Computed values

HSE06@PBE run on MgGeBr6, nanosheet finished: IP = 7.9 eV
GGA-PBEsol run on YAsSe2Te, nanosheet (remark: doubtful) finished: IP = 6.6 eV
r²SCAN run on WSeTe, sheet, +4.5% biaxial strain in its plane (remark: doubtful) finished: IP = 4.7 eV
rev-vdW-DF2 run on TlI, nanosheet, +3% equibiaxial in-plane strain finished: IP = 5.6 eV